Compound  Space group  Method  Width of the magnon spectrum [meV]
TaNbCrMn  P4mm, #99  r2SCAN  633